Calculated properties

DFT-r2SCAN predicts that Ba2SrPt7B2 (R-3m) has an imaginary part of the interband dielectric function at 3 eV of 11 and an imaginary part of the interband dielectric function at 5 eV of 6.6.

DFT-r2SCAN gives orthorhombic Nb14RhZn (No. 65) an imaginary part of the interband dielectric function at 0.5 eV of 144, an imaginary part of the interband dielectric function at 0.75 eV of 85, an imaginary part of the interband dielectric function at 1 eV of 58, an imaginary part of the interband dielectric function at 1.25 eV of 41, an imaginary part of the interband dielectric function at 1.5 eV of 35 and an imaginary part of the interband dielectric function at 2 eV of 25.